Calculated properties

| crystal | space group | functional | calculated band gap [eV] |
|---|---|---|---|
| rhombohedral MoSTe | R3m, no. 160 | optB88-vdW | 0.44 |